First-principles data

1. Sc at the symmetric Σ7 [-111] tilt grain boundary on the (321) plane in bcc Mo, solute swapped for a Mo atom 2.9 Å from the plane of the boundary, one per 0.93 nm² of boundary area: r²SCAN (remark: this method missed its lab check) E_seg vs. substitutional solute in bulk Mo (E_seg < 0: segregation favored) 0.11 eV